Computed values

Task: estimate the DD-RSH-CAM result for the In(Ti) defect in tetragonal perovskite BTO (remark: the perfect host is probably unstable at 0 K; this charge state isn't settled).
Answer: distance between In and its nearest neighbor O in the +1 charge state 2.09 Å and off-center displacement of In (charge state +1) 0.08 Å